| Compound | Symmetry | System | Functional | Remark | Result |
|---|---|---|---|---|---|
| 2H delafossite copper indium oxide | - | (0001) biaxial strain, ε = +3.6% | r²SCAN+D3(BJ) | - | energy relative to the unstrained cell 20.95 meV/atom; mean in-plane stress, positive in tension 6.555 GPa |
| rock-salt tantalum carbide | Fm-3m | +1.5% axial strain in the [001] direction | PET-MAD-S 1.6 (machine-learned potential) | - | energy relative to the unstrained cell 4.251 meV/atom; uniaxial stress, positive in tension 8.096 GPa |
| tungsten sulfoselenide (WSeS) | - | free-standing 2D crystal, uniaxial strain of +2.25% parallel to the shortest primitive vector, no Poisson relaxation | Stillinger-Weber (force field) | - | energy relative to the unstrained cell 5.808 meV/atom; uniaxial stress, positive in tension 2.739 N/m |
| YMo4N5 | P4/mmm | +3% uniaxial strain along [001] | PET-OMAD-S (machine-learned potential) | - | energy relative to the unstrained cell 6.643 meV/atom; uniaxial stress, positive in tension 4.114 GPa |
| Ga4TeSeS2 | P3m1 | -3% biaxial strain in the (0001) plane | PET-MAD-S 1.6+D3(BJ) (machine-learned potential) | - | energy relative to the unstrained cell 17.09 meV/atom; mean in-plane stress, positive in tension -3.978 GPa |
| Zn$_{4}$ZrP$_{2}$As$_{2}$ | P4/mmm | biaxially strained by +2% in the (001) plane, cell otherwise fixed | SevenNet-l3i5 (machine-learned potential) | - | energy relative to the unstrained cell 8.276 meV/atom; mean in-plane stress, positive in tension 3.167 GPa |
| antimony telluride (Sb$_{2}$Te$_{3}$) | - | free-standing 2D crystal, uniaxial strain ε$_{xx}$ = -1.6%, x ∥ shortest lattice vector | GGA-PBE | - | energy relative to the unstrained cell 1.514 meV/atom; uniaxial stress, positive in tension -0.931 N/m |
| cryolite-type Na$_{3}$ScCl$_{6}$ | - | (001) biaxial strain, ε = -0.8% | PET-OMAD-S (machine-learned potential) | - | energy relative to the unstrained cell 0.449 meV/atom; mean in-plane stress, positive in tension -0.392 GPa |
| AlGa$_{5}$P$_{6}$ | Cm | (100) biaxial strain, ε = +1% | GGA-PBE | - | energy relative to the unstrained cell 2.164 meV/atom; mean in-plane stress, positive in tension 1.757 GPa |
| NbP | I41md | +1.6% uniaxial strain along [110] | GGA-PBEsol | - | energy relative to the unstrained cell 4.708 meV/atom; uniaxial stress, positive in tension 6.227 GPa |
| zinc-blende CdTe | F-43m | +0.5% uniaxial strain along [111] | GGA-PBE | - | energy relative to the unstrained cell 0.139 meV/atom; uniaxial stress, positive in tension 0.240 GPa |
| ordered Ge$_{0.25}$Si$_{0.75}$O$_{2}$ | P2/m | uniaxially strained by -2.4% along [100], zero transverse strain | rigid-ion Morse (force field) | - | energy relative to the unstrained cell 7.578 meV/atom; uniaxial stress, positive in tension -12.09 GPa |
| BiIn$_{2}$SbTe$_{6}$ | - | free-standing 2D crystal, uniaxial strain ε$_{xx}$ = -2%, x ∥ shortest lattice vector | MACE-MPA-0 (machine-learned potential) | - | energy relative to the unstrained cell 2.114 meV/atom; uniaxial stress, positive in tension -1.056 N/m |
| Li2TaOsO6 | R3 | +1.2% biaxial strain in the (0001) plane | PET-OMat-S (machine-learned potential) | - | energy relative to the unstrained cell 1.897 meV/atom; mean in-plane stress, positive in tension 2.390 GPa |
| PbGe$_{5}$ | C2/m | +1.5% axial strain in the [100] direction | WC | doubtful | energy relative to the unstrained cell 1.489 meV/atom |
| Sn2GeSiO8 | Cmmm | -1.5% biaxial strain in the (010) plane | MACE-MPA-0 (machine-learned potential) | - | energy relative to the unstrained cell 9.666 meV/atom; mean in-plane stress, positive in tension -10.03 GPa |
| In$_{4}$Al$_{2}$N$_{5}$P | Cm | (001) biaxial strain, ε = +1.2% | PET-OMAD-S (machine-learned potential) | - | energy relative to the unstrained cell 3.237 meV/atom; mean in-plane stress, positive in tension 2.775 GPa |
| molybdenum disulfide (MoS$_{2}$) | - | free-standing 2D crystal, biaxial in-plane strain ε = +4% | LAK | - | energy relative to the unstrained cell 45.70 meV/atom; mean in-plane stress, positive in tension 5.708 N/m |
| alpha-GaPO4 | P3121 | +4.5% shear strain between [1-100] and [0001] | r²SCANh | doubtful: it includes the strain energy of another functional's geometry | energy relative to the unstrained cell 3.404 meV/atom |
| GeSiO4 | Cmmm | -1% biaxial strain in the (001) plane | rigid-ion Morse (force field) | - | energy relative to the unstrained cell 2.721 meV/atom; mean in-plane stress, positive in tension -5.041 GPa |
| RuCo3Si4 | R3 | +2% biaxial strain in the (0001) plane | MACE-MPA-0 (machine-learned potential) | - | energy relative to the unstrained cell 10.94 meV/atom; mean in-plane stress, positive in tension 7.428 GPa |
| Ta$_{2}$Co | I4/mcm | biaxially strained by +2% in the (001) plane, cell otherwise fixed | SevenNet-l3i5 (machine-learned potential) | - | energy relative to the unstrained cell 18.30 meV/atom; mean in-plane stress, positive in tension 9.001 GPa |
| MgAl3B8 | Pmmm | +3.6% biaxial strain in the (001) plane, other dimensions held | PET-MAD-S 1.6 (machine-learned potential) | - | energy relative to the unstrained cell 28.91 meV/atom; mean in-plane stress, positive in tension 14.14 GPa |
| Ga4AlP4As | Imm2 | +0.8% biaxial strain in the (001) plane | GFN1-xTB (tight binding) | - | energy relative to the unstrained cell 0.873 meV/atom; mean in-plane stress, positive in tension 0.774 GPa |